Simulation summary

Calculations on SrBi2Ta2O9 (I4/mmm, tetragonal) (gap: HSE06, wavelength: 1550, height: 310) with r2SCAN with the gap of HSE06, with independent particles yield a highest principal refractive index at 1550 nm of 2.27. With r2SCAN with the gap of HSE06, with independent particles, we obtain for 3C-SiC (F-43m) a highest principal refractive index at 1550 nm of 2.48.